First-principles data

formula; system; theory; remark; result
monoclinic ZrO2; yttrium on the zirconium site, charge +1, spin 1, about C1 symmetry; DD-PBE0 on HSE06 geometries; a lower, rearranged state exists; "sum of O atomic spin populations 2.07 electrons; sum of Y atomic spin populations -0.01 electrons; sum of Zr atomic spin populations -0.06 electrons"
rutile TiO2; zinc on the titanium site, charge -1, spin 1/2, about Cs symmetry; DD-PBE0 on HSE06 geometries; this charge is never the stable one; "sum of O atomic spin populations 1.06 electrons; sum of Ti atomic spin populations -0.07 electrons; sum of Zn atomic spin populations 0.00 electrons"